Simulation summary

HSE06 hybrid DFT gives Ba2TiSnO6 in P4/mmm a calculated bandgap energy of 3.30 eV. HSE06@PBE predicts that AlGaAs2 in P3m1 (superlattice period 3 + 3) has a calculated bandgap energy of 1.57 eV. WC predicts that Cu2In5Sn in P4mm has a calculated bandgap energy of 0.00 eV.